First-principles data

formula & space group & case & theory & net spin moment change of the simulation cell after inserting one fluorine atom [μ_B] \\
\hline
orthorhombic HfTi2N4 & Cmcm & interstitial F (F_i) & r²SCAN & 0.00 \\
trigonal HfZr2C3 & P-3m1 & interstitial F (F_i) & r²SCAN & 0.00 \\
orthorhombic SrGd2O4 & Pnma & interstitial F (F_i) & r²SCAN & 1 \\
rhombohedral Zr4MoC5 & R-3m & interstitial F (F_i) & GGA-PBEsol & 0.00 \\